Dy3Lu2Se7 (C2/m)
functional: a learned potential, on slabs that it relaxed and DFT didn't
average surface energy of the equilibrium crystal shape from slabs relaxed with a machine-learned potential rather than DFT: 0.77 J/m2
surface area share of the dominant form in the equilibrium morphology (slabs relaxed by ML potential, not DFT): 40 %
flatness of the Wulff polyhedron based on surface slabs relaxed only with a machine-learned force field: 1.17
Wulff shape elongation (MLIP-relaxed slabs, no DFT relaxation): 1.01
Wulff shape sphericity (MLIP-relaxed slabs, no DFT relaxation): 0.90

rhombohedral Ti6Co7 (R-3m)
functional: a learned potential, on slabs that it relaxed and DFT didn't
average surface energy of the equilibrium crystal shape from slabs relaxed with a machine-learned potential rather than DFT: 2.68 J/m2
surface area share of the dominant form in the equilibrium morphology (slabs relaxed by ML potential, not DFT): 9 %
flatness of the Wulff polyhedron based on surface slabs relaxed only with a machine-learned force field: 1.047
Wulff shape elongation (MLIP-relaxed slabs, no DFT relaxation): 1
Wulff shape sphericity (MLIP-relaxed slabs, no DFT relaxation): 0.99

monoclinic Ti3BiTe (P21/m)
functional: a learned potential, on slabs that it relaxed and DFT didn't
average surface energy of the equilibrium crystal shape from slabs relaxed with a machine-learned potential rather than DFT: 1.02 J/m2
surface area share of the dominant form in the equilibrium morphology (slabs relaxed by ML potential, not DFT): 32 %
flatness of the Wulff polyhedron based on surface slabs relaxed only with a machine-learned force field: 1.314
Wulff shape elongation (MLIP-relaxed slabs, no DFT relaxation): 1.15
Wulff shape sphericity (MLIP-relaxed slabs, no DFT relaxation): 0.91

orthorhombic K2HgTe2 (Ibam)
functional: a learned potential, on slabs that it relaxed and DFT didn't
average surface energy of the equilibrium crystal shape from slabs relaxed with a machine-learned potential rather than DFT: 0.25 J/m2
surface area share of the dominant form in the equilibrium morphology (slabs relaxed by ML potential, not DFT): 29 %
flatness of the Wulff polyhedron based on surface slabs relaxed only with a machine-learned force field: 1.1
Wulff shape elongation (MLIP-relaxed slabs, no DFT relaxation): 1.045
Wulff shape sphericity (MLIP-relaxed slabs, no DFT relaxation): 0.92